DFT results

r2SCAN+rVV10 predicts that Sn2SiGeO8 [P1, no. 1] (remark: doubtful: it includes the strain energy of another functional's geometry) has an energy of mixing ΔE_mix (reference states: SnSiO4 and SnGeO4, both in space group C2) of 3.726 meV/atom.